Computed values

Task: estimate the ωB97X-D3(BJ) result for gaseous SiMe(SiH3)⁻ (doublet, anion of: methyl(silyl)silicon).
Answer: central Si partial charge (Hirshfeld) -0.38 e, Hirshfeld (stockholder) charge of the coordinated methyl group -0.26 e, Hirshfeld (stockholder) charge q on the silyl ligand -0.36 e, Hirshfeld spin population on the central Si atom 0.76, Hirshfeld-partitioned spin population of the methyl fragment 0.08 and integrated Hirshfeld spin density on the silyl group 0.16